Simulation summary

Task: estimate the DFT (PBE) result for BaCaMn2O6 (Fm-3m) (remark: not the ground state).
Answer: volume per atom 11.6 Å3/atom

Task: estimate the vdW-DF-C09 result for zinc-blende tin carbide.
Answer: volume per atom 16.5 Å3/atom

Q: What does SevenNet-0 (machine-learned potential) give for Mo2TaNb (No. 225)?
A: The volume per atom is 17.0 Å3/atom.

Q: What does DFT (PBE) give for Al2Ni5Fe4Ta (No. 123)?
A: The volume per atom is 11.9 Å3/atom.